DFT results

Ca4As2HI [R-3m] by HISS → calculated minimum vertical band gap 2.814 eV
orthorhombic bismuth niobate (BiNbO4) [Cmc21, orthorhombic] by HISS → calculated energy gap 4.33 eV; vs experiment: BiNbO4 (phase not stated): band gap = 3.5 eV